| Crystal | Symmetry | Functional | Largest site-resolved magnetic moment [μ_B] | Saturation magnetization [T] | Energetic preference for ferromagnetism over the lowest-lying alternative ordering [meV per magnetic atom] |
|---|---|---|---|---|---|
| ordered W0.5Mo0.5F3 | R-3 | r2SCAN+U | 1.74 | 0.00 | -12 |